DFT results

Compound, Symmetry, Functional, Electron band mass [m_e]
Na2MgGeSe4, I-42m, r2SCAN meta-GGA, 0.50
hafnium oxysulfide, P2_13, r2SCAN meta-GGA, 1.30
NaGdAs2O7, C2, r2SCAN meta-GGA, 0.51
Ba2ThS4, Pbam, r²SCAN+rVV10, 0.73
LiHgNpCl6, P312, r²SCAN+rVV10, 0.85
BaDyFe4O7, P1, r²SCAN+U, 7.70
SrGe2O3S2, P2_1/c, r2SCAN meta-GGA, 0.40
Mg2Co3O8, P-1, r²SCAN+U, 9.20